Simulation summary

Compound  Symmetry  Case  Theory  Remark  V/N [Å^3/atom]
TiWCSi  R3m, rhombohedral  -  DFT (PBEsol)  -  12.8
Zr₂Ti₄NbN₇  R3̄m, rhombohedral  under 12 GPa  DFT-LDA  -  9.7
Fe2Co2Pd  I4mm  +1.5% biaxial strain in the (100) plane  DFT-LDA  -  11.5
BiInGa₂O₆  R3̄, rhombohedral  100% unlike-species pairs, R3̄ ordering  PBE+D3  -  12.4
MnHg3  P4/mmm  -  DFT (PBE)  -  21.4
ZrPt2NiSi4  Pm  +1.2% uniaxial strain along [001]  DFT (PBE)  -  15.8
ordered CaHf₀.₅Zr₀.₅S₃  R3, rhombohedral  under 2 GPa  PET-OMAD-S (machine-learned potential)  -  22.4
Cr₂Ni₃O₈  Cmce, orthorhombic  -  PBE+U  -  10.9
ordered IrPdGe₀.₅Si₁.₅  Pm, monoclinic  -  DFT (PBE)  -  15.3
Pb2TeS  P4/mmm  -  DFT (PBE)  -  31.6
Si₆GeC₅  P31m, trigonal  +1.5% axial strain in the [112̄0] direction  DFT (PBE)  -  12.1
PtPdMn₂  C2/m, monoclinic  -  SevenNet-0 (machine-learned potential)  not the ground state  13.5
ordered HgTe₀.₂₅Se₀.₂₅S₀.₅  Fmm2, orthorhombic  -  DFT (PBEsol)  -  24.5
ordered Sc₀.₇₅Al₀.₂₅N  Pmmm, orthorhombic  -  DFT (PBEsol)  -  10.6
Pb₃Sn₃STe₅  Pmmm, orthorhombic  +1.5% axial strain in the [001] direction  PET-OMAD-S (machine-learned potential)  -  31.2
BeMnSeS  Pmm2, orthorhombic  -  DFT-LDA  not the ground state  18.1